Computed values

Ti2CSb [R-3m] by r2SCAN meta-GGA → formation energy from the elements -0.73 eV atom⁻¹
ScPaTiO6 [P-31c] by r2SCAN with spin–orbit coupling → energy separation of the spin-split valence bands 0.00 meV, linear spin-splitting coefficient for holes 0.00 eV Å, spin splitting of the conduction band 0.00 meV, conduction-band spin-splitting coefficient α 0.00 eV Å